{"formula": "SiC", "case": "2D sheet", "xc": "DFT (PBEsol)", "E_vac − E_VBM [eV]": 5.11}
{"formula": "LiHTe", "sg": "Pmc21", "case": "(110) surface, 7.4 Å film", "xc": "DFT (PBEsol)", "E_vac − E_VBM [eV]": 5.13}
{"formula": "VPt3S2Se6", "case": "Rh_{Pt} (site 3 of 3) in a sheet, dopant: Rh, 11.1%", "xc": "HSE06 hybrid DFT", "E_vac − E_VBM [eV]": 5.96}
{"formula": "InClBr2", "sg": "P1", "case": "2D sheet, 2 monolayers", "xc": "DFT-LDA", "E_vac − E_VBM [eV]": 7.58}
{"formula": "InGeTe3", "sg": "P-31m", "case": "2D sheet, 4 monolayers", "xc": "rVV10", "E_vac − E_VBM [eV]": 5.30}
{"formula": "anti-CdCl2-type Cs2O", "sg": "R-3m", "case": "(11-20) surface, 6.2 Å film", "xc": "r2SCAN meta-GGA", "E_vac − E_VBM [eV]": 2.31}
{"formula": "(100)-oriented Hg3ZnSe4 surface", "sg": "I-42m", "case": "15.0 Å thick", "xc": "DFT (PBEsol)", "E_vac − E_VBM [eV]": 5.93}
{"formula": "(100)-oriented Ga5As4Sb surface", "sg": "I-4m2", "case": "8.1 Å thick", "xc": "DFT (PBEsol)", "E_vac − E_VBM [eV]": 4.70}
{"formula": "Pb3SeTe2", "sg": "Pmmn", "case": "(100) surface, 4.5 Å film", "xc": "DFT-LDA", "E_vac − E_VBM [eV]": 4.70}
{"formula": "(11-20)-oriented Cs5AuAs2 surface", "sg": "R-3m", "case": "15.3 Å thick", "xc": "HSE06 hybrid DFT", "E_vac − E_VBM [eV]": 2.07}
{"formula": "(100)-oriented Rb3AuSn4 surface", "sg": "Pmmn", "case": "10.6 Å thick", "xc": "DFT-LDA", "E_vac − E_VBM [eV]": 3.20}
{"formula": "NiWO4", "sg": "P21/c", "case": "(010) surface, 9.3 Å film", "xc": "vdW-DF-cx", "E_vac − E_VBM [eV]": 6.65}